YHSe₂ (P2₁/m, monoclinic), 2D sheet, 2 monolayers by HSE06+D3 => electron affinity χ 3.91 eV
LiNbO3-type zinc tin trioxide, molybdenum incorporated on the tin sublattice (Mo_Sn), 1 out of 8 by r2SCAN meta-GGA => substitution energy E_sub 0.06 eV
Mo₃GeSi₅ (Imm2, orthorhombic), (010)-oriented surface, d_slab = 4.8 Å by DFT (PBEsol) => electron work function 4.86 eV
Au8ZnAl2 (P-1), (001) surface, 6.6 Å film by HSE06 hybrid DFT => calculated band gap 0.00 eV
YNiGa (Pnma), (010) surface, 6.4 Å film by r2SCAN meta-GGA => surface energy 1.54 J/m^2
Al₅NiCoRu₃ (P4mm, tetragonal), (110)-oriented surface, d_slab = 6.3 Å by DFT (PBEsol) => electron work function 4.86 eV
ordered AlAs₀.₂Sb₀.₈ (Imm2, orthorhombic), (100)-oriented surface, d_slab = 6.4 Å by HSE12s+SOC => calculated E_g (direct) 0.650 eV
LaAu2In2 (I4/mmm), (100) surface, 6.5 Å film by r2SCAN meta-GGA => electron work function 3.88 eV
SnTi₃C (C2/m, monoclinic) by GAM => N(E) within ~0.4 eV of E_F 0.971 states/eV per atom
ordered Ga₀.₆Al₀.₄As₀.₄Sb₀.₆ (I4̄m2, tetragonal), silicon incorporated on the gallium sublattice (Si_Ga) (next to 4 Sb), 1 out of 9 by DFT (PBEsol) => calculated E_gap (HOMO-LUMO) 0.000 eV
Cu2TeCl6 (R-3), sheet, 2 layers by SevenNet-0+D3(BJ) (machine-learned potential) => energy of cleavage 0.26 J/m^2
Ba5S4Te (I4/m) by LAK (remark: doubtful: it includes the strain energy of another functional's geometry) => formation energy from the elements -2.32 eV per atom
CaLa2Zn3 (P4/mmm), neutral Zn vacancy (next to 8 La), 24-atom cell by r2SCAN meta-GGA => average outward movement of the atoms coordinating the defect site -0.029 angstrom, maximum host-atom displacement Δr_max 0.037 angstrom
Mo₂WTa₃ (P4/mmm, tetragonal), (101)-oriented surface, d_slab = 9.1 Å by r2SCAN+SOC (remark: doubtful: it includes the strain energy of another functional's geometry) => surface energy 3.37 J/m^2
PbCs₂Br₄ (C2/m, monoclinic), (100)-oriented surface, d_slab = 18.7 Å by DFT-LDA => electron affinity χ 2.92 eV
K₂TlCsS₂ (Pmn2₁, orthorhombic) by DFT (PBEsol) => hole effective mass m_h* harmonically averaged over directions 1.158 m₀, median photon energy hν for optical transitions 4.477 eV